Calculated properties

PbAl2HfO6 (space group I-42m, tetragonal) | MACE-MPA-0 (machine-learned potential) (remark: without LO-TO splitting) | ω_max(Γ): 710 cm-1
YNbPt2 (space group Amm2) | SevenNet-0 (machine-learned potential) (remark: without LO-TO splitting) | ω_max(Γ): 161 cm-1